Crystal & Case & Functional & Remark & Result \\
\hline
gaseous BMe3(NMe3) & - & PBE0-D3(BJ) & - & distance from the central B to the ligand C atom 1.620 Å; distance from the central B to the ligand N atom 1.724 Å; intrinsic atomic orbital (IAO) charge of the central B atom 0.17 e; QTAIM atomic charge q(B) at the central atom 1.95 e \\
clean Cu(111) vs. methylated amorphous SiO$_{2}$ as a proxy for SiOCH, with Si-CH$_{3}$ and OH densities of 2.8 and 1.4 nm⁻² & initial uptake of RuO4 after the inhibitor benzenethiol (100 Pa; a full layer wherever it stays), precursor at 10 Pa & transition-state theory on rev-vdW-DF2//r2SCAN+rVV10 (no better than guessing on published processes) & this method missed its lab check on sticking probabilities; first steps on ideal surfaces, not a film's selectivity; one patch of a glass that a learned potential made; the slab may have a lower form; this approach missed its lab check on selectivity; uptake on SiOCH may be too low & log10 of the Cu(111)/SiOCH uptake rate ratio at 150 °C 8.1; log10 of the Cu(111)/SiOCH uptake rate ratio at 250 °C 6.5 \\
reaction SiFClI⁺(g) → SiFI(g) + Cl⁺(g) & - & ωB97M-V//ωB97X-D3(BJ) & not checked against measurements & 0 K dissociation energy 7.96 eV \\
gas-phase reaction AlMe2(NH2) → AlMe2 + NH2 & - & a collision-limit estimate on CCSD(T)//PBE0-D3(BJ) & not checked against measurements & log10 of an upper bound on the high-pressure rate constant in s⁻¹ at 200 °C -32.1; log10 of an upper bound on the high-pressure rate constant in s⁻¹ at 300 °C -23.3; log10 of an upper bound on the high-pressure rate constant in s⁻¹ at 400 °C -17.2 \\
zinc-blende Si$_{0.5}$Ge$_{0.5}$ & migration of the Ca interstitial, an ordered alloy, path: the lowest for long-range travel, charge +2 & r2SCAN meta-GGA & not checked against measurements & lowest principal value of the migration dipole tensor, P$_{saddle}$ − ⟨P$_{ground}$⟩ with the ground state averaged over its orientations (positive when it dilates the lattice) -8.5 eV; intermediate principal value of the saddle-point elastic dipole tensor relative to the orientation-averaged ground state (positive = expansive) 8.0 eV; max. principal value of the migration dipole tensor, transition state minus orientational average of the ground state (> 0 for expansion) 8.0 eV \\
otherwise H-covered Si(110) & band of the bend of SiH bonded to three Si (6 modes per cell) at the reacting site after the step SiH2Cl2(g) → SiHCl2* + H* (at two bonded surface atoms (bare Si and bare Si)), 1.3 nm² cell & r2SCAN+rVV10 & not checked against measurements; this method's intensities are noisy on Si and Ge, and weak ones by twofold or more; the product may have lower forms & per-cell infrared absorption intensity for light polarized normal to the surface 4.5 km/mol \\
pristine α-Al$_{2}$O$_{3}$(0001) & reaction Al(hfac)3* + 3 H* (on O) → Al vacancy holding 3 H + Al(hfac)3(g) at a top Al atom (originally bonded to 3 O), 1.37 nm² cell & r2SCAN+rVV10 & not checked against measurements; a state may be metastable; crowded by its periodic images & etch product desorption energy 4.84 eV \\
SiH3(NiPr2) adsorbed on bare MgO(100) & coverage 0.71 per nm², intact & r2SCAN+rVV10 & - & q$_{ads}$ (Bader, net) -0.09 e; shift in the local vacuum level above the surface upon adsorption 0.22 eV \\
MoO$_{2}$I on O/Mo(110) at an O precoverage of 6.2 atoms/nm² & 1.12 nm² cell & rev-vdW-DF2 & the layer rearranges into a higher form than its reference, and a lower one may exist & shortest adsorbate-surface Mo-Mo bond length 2.55 Å; minimum adsorbate–surface I–Mo distance 2.98 Å; minimum adsorbate–surface O–Mo distance 2.02 Å; Mo–I bond distance in the adsorbate 2.91 Å; maximum Mo–O bond distance in the adsorbate 2.15 Å \\
a free-standing (001) film of 10 cation layers cut from rutile (P42/mnm) GeO2 & bare & one-shot HSE06 on r2SCAN+rVV10 orbitals and geometries & this method missed its lab check; the k-mesh can miss a band edge & ionization energy from the bulk VBM averaged over both surfaces 8.02 eV \\
reaction Ru(acac)3* + H* → Ru(acac)2* + Hacac* on Ru(10-11) & Hacac: acetylacetone (enol), acac: acetylacetonate & harmonic transition-state theory on RPBE//rev-vdW-DF2 & close to its periodic image, so may depend on the cell's size; the saddle is only one stage's, and another may be higher; the barrier may be far too high, as the path may not begin at the reactant's lowest pose; DFT didn't follow the whole path & log10 of the forward rate coefficient in s⁻¹ per surface site at 200 °C, for unit coverages of the reactants -2.3; log10 of the forward rate coefficient in s⁻¹ per surface site at 300 °C, for unit coverages of the reactants 0.5; log10 of the forward rate coefficient in s⁻¹ per surface site at 400 °C, for unit coverages of the reactants 2.5; base-10 logarithm of the per-site reverse rate constant in s⁻¹ at 300 °C and unit coverages 3.9 \\
Cr + Se system (two neutral atoms in free space) & lowest electronic state found, relative to the separate atoms & scalar-relativistic MP2 & not checked against measurements & interaction energy ΔE$_{int}$ at 0.9 Å 173.5 eV; interaction energy ΔE$_{int}$ at 1 Å 107.0 eV; interaction energy ΔE$_{int}$ at 1.1 Å 68.52 eV; interaction energy ΔE$_{int}$ at 1.2 Å 43.30 eV; interaction energy ΔE$_{int}$ at 1.3 Å 26.76 eV; interaction energy ΔE$_{int}$ at 1.4 Å 15.97 eV \\